Zr2Rh (I4/mcm) / revTPSS (remark: doubtful: it includes the strain energy of another functional's geometry) / ΔEf -0.54 eV/atom
monoclinic tin cadmium mercury selenide Sn₃CdHgSe₅ (Cm) / PET-MAD-S 1.6 (machine-learned potential) / average volume per atom 26.0 Å^3/atom